Computed values

According to HSE06-D3(BJ)//r²SCAN+rVV10, the reaction AsCl3(g) → AsCl2* + Cl* (dissociative adsorption; the two halves go to opposite ends of two neighbouring dimers) at whichever two nearby dimer atoms give the lowest path (bare Si and bare Si) on clean Si(001)-(2×1) (2.36 nm² cell) (remark: not checked against measurements) has an energy of reaction from isolated reactants to product, at the best site identified of -3.49 eV.